Calculated properties

V2MnCoBi2 (R3m), on the lattice of V2MnCoSb2 by PBE+U -> computed smallest direct gap 0.758 eV
MoZrSe5 (No. 107) by PBE -> computed band gap 0.00 eV
beta-tin nitride by MACE-MPA-0 (machine-learned potential) (remark: without LO-TO splitting) -> top optical phonon 705 cm⁻¹
NbYSe2Te2 (No. 187) by LDA -> density of states within about 0.2 eV of the Fermi level 0.981 states/eV per atom